DFT (r2SCAN) run on amorphous InGaZnO4 with a low mass density of 5.24 g cm⁻³, O atom (bonded to 2 Ga and 1 Zn; 3.71 Å from the defect) at interstitial H (charge -1; as a hydroxyl; nearest metals Ga at 2.5 Å, In at 2.8 Å, Zn at 3.1 Å, Ga at 3.2 Å and Zn at 5.4 Å) (remark: not checked against measurements; a learned potential made the glass; it may ionize in a larger cell; metals trap two of the electrons, and in HSE06 such forms are almost never as stable as charge +1; includes a lasting rearrangement of the glass; without the cell's charged background, about 0.2 eV higher per unit of positive charge; with the core hole its sign may differ) finished: initial-state O 1s binding energy relative to the average for oxygen in the defect-free film = 0.47 eV, initial-state oxygen 1s core-electron binding energy minus that of the same atom without the defect = 0.40 eV